[SevenNet-0+D3(BJ) (machine-learned potential)] 1T-HfSe2: wavenumber of the lowest-lying optical phonon at the Brillouin zone centre (negative if imaginary) = 101.6 cm-1
[PBEsol+D3(BJ)] GaB3N2P2 (Pmm2): wavenumber of the lowest-lying optical phonon at the Brillouin zone centre (negative if imaginary) = -203.4 cm-1
[DFT (PBE)] SnSiO4 (Cmmm), +1.8% shear strain between [100] and [001]: wavenumber of the lowest-lying optical phonon at the Brillouin zone centre (negative if imaginary) = 142.1 cm-1
[MACE-MPA-0 (machine-learned potential)] ordered Mg0.5Zn0.5O (Cm): wavenumber of the lowest-lying optical phonon at the Brillouin zone centre (negative if imaginary) = 107.0 cm-1
[PET-OMat-S (machine-learned potential)] AuInSSe (R3m): wavenumber of the lowest-lying optical phonon at the Brillouin zone centre (negative if imaginary) = -53.18 cm-1
[MACE-MPA-0 (machine-learned potential)] MgZnGa4O8 (F-43m): wavenumber of the lowest-lying optical phonon at the Brillouin zone centre (negative if imaginary) = 121.2 cm-1
[MACE-MPA-0 (machine-learned potential)] Ba2SrHf3O9 (Pmm2): wavenumber of the lowest-lying optical phonon at the Brillouin zone centre (negative if imaginary) = 14.45 cm-1
[DFT (PBE)] antifluorite Rb2Se (Fm-3m), +0.8% biaxial strain in the (110) plane: wavenumber of the lowest-lying optical phonon at the Brillouin zone centre (negative if imaginary) = 73.05 cm-1, average electronic part of the relative permittivity = 3.333, directionally averaged long-wavelength refractive index = 1.826
[SevenNet-0 (machine-learned potential)] Ba2SbTaO6 (P4/mmm): wavenumber of the lowest-lying optical phonon at the Brillouin zone centre (negative if imaginary) = -86.04 cm-1
[revPBE] alpha-GeTe, +1.5% (0001) biaxial strain: wavenumber of the lowest-lying optical phonon at the Brillouin zone centre (negative if imaginary) = 77.24 cm-1
[DFT (PBEsol)] TaNbC2 (P-6), on the lattice of TaNbN2: wavenumber of the lowest-lying optical phonon at the Brillouin zone centre (negative if imaginary) = -108.5 cm-1
[DFT-LDA] C11b NbSi2 (I4/mmm), +1% biaxial strain in the (001) plane: wavenumber of the lowest-lying optical phonon at the Brillouin zone centre (negative if imaginary) = 256.2 cm-1
[BLYP] rock-salt LiCl (Fm-3m), -1% uniaxial strain along [111]: wavenumber of the lowest-lying optical phonon at the Brillouin zone centre (negative if imaginary) = 122.5 cm-1
[SevenNet-l3i5 (machine-learned potential)] BaCaHf2O6 (P4/mmm): wavenumber of the lowest-lying optical phonon at the Brillouin zone centre (negative if imaginary) = -123.1 cm-1
[r2SCAN meta-GGA] CdPbSTe (R3m): wavenumber of the lowest-lying optical phonon at the Brillouin zone centre (negative if imaginary) = 53.33 cm-1
[MACE-MPA-0+D3(BJ) (machine-learned potential)] 2H-WSe2 (P63/mmc), -3.6% uniaxial strain along [0001], other dimensions held: wavenumber of the lowest-lying optical phonon at the Brillouin zone centre (negative if imaginary) = 18.68 cm-1
[MACE-MPA-0+D3(BJ) (machine-learned potential)] Sr3CaNb2O9 (P-3m1): wavenumber of the lowest-lying optical phonon at the Brillouin zone centre (negative if imaginary) = -168.5 cm-1
[MACE-MPA-0+D3(BJ) (machine-learned potential)] ordered In0.5Ga0.5P (P3m1): wavenumber of the lowest-lying optical phonon at the Brillouin zone centre (negative if imaginary) = 67.14 cm-1
[GFN1-xTB (tight binding)] Ga3PAs2 (Imm2), -2.25% uniaxial strain along [001], other dimensions held: wavenumber of the lowest-lying optical phonon at the Brillouin zone centre (negative if imaginary) = 63.13 cm-1
[PET-OMat-S (machine-learned potential)] ordered AlP0.5Sb0.5 (R3m), external pressure of 4 GPa: wavenumber of the lowest-lying optical phonon at the Brillouin zone centre (negative if imaginary) = 58.85 cm-1
[r2SCAN meta-GGA] ordered Ga0.5Al0.5Ru (Fm-3m): wavenumber of the lowest-lying optical phonon at the Brillouin zone centre (negative if imaginary) = 177.9 cm-1
[MACE-MPA-0 (machine-learned potential)] Hg7S2Se5 (R3m): wavenumber of the lowest-lying optical phonon at the Brillouin zone centre (negative if imaginary) = 14.00 cm-1
[DFT-LDA] wurtzite AlN: wavenumber of the lowest-lying optical phonon at the Brillouin zone centre (negative if imaginary) = 241.6 cm-1, average electronic part of the relative permittivity = 4.419, directionally averaged long-wavelength refractive index = 2.102, extraordinary minus ordinary refractive index = 0.050; vs measured: electronic permittivity = 4.6, refractive index = 2.2
[PET-OMAD-S (machine-learned potential)] GePb3 (P2/m): wavenumber of the lowest-lying optical phonon at the Brillouin zone centre (negative if imaginary) = 17.71 cm-1